DFT (PBEsol) predicts that ferroelectric NbLiO3 (space group Cc before optimization) has an energy relative to the R-3 structure of -25.72 meV/atom.

In the lab, AlYO3 (perovskite structure, Pnma) shows a longitudinal speed of sound of 8.12 km/s (polycrystal) and a transverse speed of sound of 4.57 km/s (polycrystal). DFT (LDA) predicts that cubic perovskite AlYO3 has an elastic constant C44 of 170.3 GPa, a Poisson's ratio (Hill average) of 0.213, a longitudinal speed of sound in a polycrystal of 8.843 km/s, a transverse speed of sound in a polycrystal of 5.342 km/s and an elastic Debye temperature of 827.6 K.

DFT (PBEsol) predicts that GaInSc2N4 (space group P2/m, No. 10) has a lowest optical phonon at the zone centre (negative if imaginary) of 90.93 cm⁻¹, a mean electronic relative permittivity of 9.147 and a long-wavelength refractive index (mean over directions) of 3.025.

GW (G0W0 from PBE) predicts that ScInO3 (space group P63/mmc, No. 194) (lattice parameters set to InGaO3 values) has a computed smallest direct gap of 4.083 eV.